Calculations on CsCl-type SnSb (Pm-3m) with SCAN yield a ΔE_f of 0.21 eV/atom.
With PBEsol, we obtain for TiWN2 (P-6m2) (+2% biaxial strain in the (0001) plane, other dimensions held) an average v_F of 2.602 10⁵ m/s, an energy difference ΔE with respect to the unstrained lattice of 19.04 meV/atom and an average of the two in-plane principal stresses (tension taken as positive) of 15.43 GPa.
Calculations on PbBiInTe₄ (I-4m2) with r2SCAN yield a ρ of 6.952 g/cm³, a mean nearest-neighbour distance of 3.013 angstrom, a cell length a of 6.325 angstrom, a unit cell dimension c of 12.44 angstrom and a ⟨d_NN⟩ (In site, 2-fold coordination) of 2.911 angstrom.
Calculations on La₂ScAlO₆ (P4/mmm) with WC yield a calculated band gap of 2.84 eV.
Calculations on ScGaN₂ (P4/mmm) with PW91 yield a ΔE_f of -0.91 eV/atom.
With LDA, we obtain for cubic ZrO a DOS within ~0.2 eV of E_F of 0.486 states/eV per atom.
With PBEsol, we obtain for fcc K a ρ of 0.914 g/cm³. Measurements on K (Im-3m) find a density of 0.859 g/cm³ (273 K).
Calculations on SeS (P1) (P1 order with 67% unlike pairs) with PBEsol+D3 yield a calculated min. direct gap of 0.712 eV.